Simulation summary

- PtS [P42/mmc], +3% biaxial strain in the (100) plane: LDA (remark: without LO-TO splitting) top zone-centre optical mode 447 cm-1
- ZnCdCaS3 [P3m1, trigonal], +2% biaxial (0001) strain at constant perpendicular cell length: PBE (remark: without LO-TO splitting) top zone-centre optical mode 314 cm-1
- NiAl2 [P-3m1], -0.8% uniaxial strain along [0001]: EAM (force field) (remark: without LO-TO splitting) top zone-centre optical mode 334 cm-1
- ZnAuNiCu [F-43m, cubic]: PET-OMat-S (machine-learned potential) (remark: without LO-TO splitting) top zone-centre optical mode 196 cm-1
- Sn3Eu [Pm-3m, cubic]: PBEsol (remark: not the ground state; without LO-TO splitting) top zone-centre optical mode 136 cm-1
- Mo3Ti [Pm-3n]: EAM (force field) (remark: without LO-TO splitting) top zone-centre optical mode 331 cm-1
- ZrSSe, sheet: GFN1-xTB (tight binding) (remark: without LO-TO splitting) top zone-centre optical mode 271 cm-1
- 1T-PtSe2 [P-3m1, trigonal], -2.25% (0001) biaxial strain: PBE+D3(BJ) (remark: without LO-TO splitting) top zone-centre optical mode 221 cm-1